Simulation summary

According to r2SCAN meta-GGA, BaGa2TiO6 [C2/c] has a hole mass (normal to the bc plane) of 2.6 m_e, a hole mass (along c) of 8.7 m_e and a hole mass (along b) of 11 m_e.
According to r²SCAN+rVV10, C12H16N4O6S [P2_1] has a hole mass (at 3° from [10−1]) of 1.4 m_e and a hole mass (at 15° from [101]) of 9.1 m_e.